Simulation summary

crystal  system  theory  remark  nuclear quadrupole coupling constant C_Q of ⁶⁷Zn [MHz]
amorphous phase of InGaZnO$_4$ (270 K/ps quench)  Zn atom (bonded to 5 O; 3.85 Å from the defect) at an O vacancy (charge 0; the missing O was bonded to 2 In and 1 Zn; nearest metals Zn at 1.7 Å, In at 1.8 Å, In at 2.3 Å, Ga at 3.2 Å and Ga at 3.2 Å)  HSE06 on r2SCAN geometries  such values missed their lab check; a learned potential made the glass  34.5